Computed values

crystal, space group, functional, remark, magnetic moment [μB per atom]
Bi2WO4(TeO3)2, C2/c, r²SCAN+rVV10, -, 0.00
Y3BiO, "Pm-3m, cubic", r²SCAN+rVV10, the magnetic order is undecided, 0.17
Ga(IO3)3 (gallium iodate), "P6_3, hexagonal", hybrid DFT (HSE06), -, 0.00
Mg8SnGe7As12P4, "P1, triclinic", r²SCANh, -, 0.00
Tm2GeTe, "R-3m, rhombohedral", DFT (r2SCAN), 4f moments left out, 0.00
BaTa2O6, P-31m, DFT (r2SCAN), -, 0.00
BiSnO2Cl, "I4mm, tetragonal", r²SCAN+rVV10, -, 0.00
rock-salt titanium mononitride, "Fm-3m, cubic", optB86b-vdW, -, 0.00
K2HfF6 (potassium fluorohafnate), "C2/c, monoclinic", DFT (r2SCAN), -, 0.00
Ag5Al4, P-1, DFT (r2SCAN), -, 0.00
RbMgAuS2, "Cmme, orthorhombic", DFT (r2SCAN), -, 0.00
TlY4In3(AsO4)8, "I-42m, tetragonal", B3LYP, -, 0.00